DFT results

Within PET-OMAD-S+D3(BJ) (machine-learned potential), SOF2 (space group Pca21) is found to have a lowest Γ-point phonon frequency excluding acoustic modes (imaginary reported as negative) of 25.30 cm^-1. ordered Ga0.25Al0.125In0.625N (space group P1) was studied in HSE06 (remark: doubtful: it includes the strain energy of another functional's geometry), where its ΔE_mix vs. Pmn21 GaAl3N4 and Pmn21 GaIn3N4 equals 14.94 meV/atom.